Calculated properties

CaBi2RuO6 (space group C2) by r2SCAN shifted to the HSE06 gap -> n(0) 2.53, electronic dielectric constant 6.38, refractive index at a wavelength of 589 nm 2.60, Δn (long-wavelength limit) 0.169, birefringence at 589 nm 0.327, photon energy hν at the 1 per micron onset of direct absorption 1.79 eV
RaCo3V2O8(OH)2 (space group R-3m) by r2SCAN+U shifted to the HSE06 gap -> n(0) 2.01, electronic dielectric constant 4.05, refractive index at a wavelength of 589 nm 2.07, Δn (long-wavelength limit) 0.041, birefringence at 589 nm 0.038, V-number 23
AgSr2O2Cl (space group R-3m) by r2SCAN shifted to the HSE06 gap -> n(0) 1.86, electronic dielectric constant 3.47, refractive index at a wavelength of 589 nm 1.92, Δn (long-wavelength limit) 0.021, birefringence at 589 nm 0.032, V-number 21
CsRbHg2F8 (space group I-4) by r2SCAN shifted to the HSE06 gap -> n(0) 1.76, electronic dielectric constant 3.09, refractive index at a wavelength of 589 nm 2.04, Δn (long-wavelength limit) 0.374, birefringence at 589 nm 0.745, photon energy hν at the 1 per micron onset of direct absorption 2.27 eV
Rb12O5F2 (space group C2/m) by r2SCAN+rVV10 shifted to the HSE06 gap -> n(0) 1.73, electronic dielectric constant 2.99, refractive index at a wavelength of 589 nm 1.82, Δn (long-wavelength limit) 0.039, birefringence at 589 nm 0.049, photon energy hν at the 1 per micron onset of direct absorption 2.68 eV
Ac2CuCoO6 (space group C2/m) by r2SCAN+U shifted to the HSE06 gap -> n(0) 2.83, electronic dielectric constant 8.00, refractive index at a wavelength of 589 nm 4.79, Δn (long-wavelength limit) 0.178, birefringence at 589 nm 1.643, photon energy hν at the 1 per micron onset of direct absorption 2.06 eV
rubidium uranium sulfide RbUS4 (space group C2/c) by r2SCAN+rVV10 shifted to the HSE06 gap -> n(0) 2.38, electronic dielectric constant 5.64, refractive index at a wavelength of 589 nm 2.65, Δn (long-wavelength limit) 0.194, birefringence at 589 nm 0.421, photon energy hν at the 1 per micron onset of direct absorption 1.85 eV
CaMg30CoO32 (space group P4/mmm) by r2SCAN+U shifted to the HSE06 gap -> n(0) 1.70, electronic dielectric constant 2.89, refractive index at a wavelength of 589 nm 1.72, Δn (long-wavelength limit) 0.003, birefringence at 589 nm 0.003, V-number 65
C26H38N6S2 (space group P-1) by r2SCAN+rVV10 shifted to the HSE06 gap -> n(0) 1.74, electronic dielectric constant 3.03, refractive index at a wavelength of 589 nm 1.78, Δn (long-wavelength limit) 0.189, birefringence at 589 nm 0.212, V-number 30
Ca2PO4Br (space group Pbcm) by r2SCAN shifted to the HSE06 gap -> n(0) 1.76, electronic dielectric constant 3.11, refractive index at a wavelength of 589 nm 1.78, Δn (long-wavelength limit) 0.019, birefringence at 589 nm 0.019, V-number 51
yttrium oxyfluoride (space group Fddd) by r2SCAN shifted to the HSE06 gap -> n(0) 1.72, electronic dielectric constant 2.94, refractive index at a wavelength of 589 nm 1.73, Δn (long-wavelength limit) 0.033, birefringence at 589 nm 0.035, V-number 59 [experiment: YOF (orthorhombic): refractive index 1.76 (at 589 nm)]
GdFrPo2 (space group R-3m) by r2SCAN+rVV10 shifted to the HSE06 gap -> n(0) 2.68, electronic dielectric constant 7.18, refractive index at a wavelength of 589 nm 3.27, Δn (long-wavelength limit) 0.121, birefringence at 589 nm 0.281, photon energy hν at the 1 per micron onset of direct absorption 1.97 eV
CdZnTe2 (space group R3m) by r2SCAN shifted to the HSE06 gap with spin–orbit coupling -> n(0) 2.72, electronic dielectric constant 7.40, refractive index at a wavelength of 589 nm 3.02, Δn (long-wavelength limit) 0.024, birefringence at 589 nm 0.069, photon energy hν at the 1 per micron onset of direct absorption 1.56 eV
sodium chromium iridium sulfide Na4CrIr3S8 (space group R-3m) by r2SCAN shifted to the HSE06 gap -> n(0) 2.76, electronic dielectric constant 7.60, refractive index at a wavelength of 589 nm 3.12, Δn (long-wavelength limit) 0.452, birefringence at 589 nm 0.558, photon energy hν at the 1 per micron onset of direct absorption 2.19 eV
LaAsO3 (space group R-3m) by r2SCAN+rVV10 shifted to the HSE06 gap -> n(0) 1.86, electronic dielectric constant 3.47, refractive index at a wavelength of 589 nm 1.90, Δn (long-wavelength limit) 0.051, birefringence at 589 nm 0.056, V-number 33
Cd2Cs2Te2Se (space group C2/m) by r2SCAN+rVV10 shifted to the HSE06 gap -> n(0) 2.34, electronic dielectric constant 5.48, refractive index at a wavelength of 589 nm 2.60, Δn (long-wavelength limit) 0.091, birefringence at 589 nm 0.200, photon energy hν at the 1 per micron onset of direct absorption 2.36 eV